Simulation summary

According to BLYP, the (010) Sc6PtCu5 surface in #65 (20.5 Å slab) has a WF of 3.2 eV.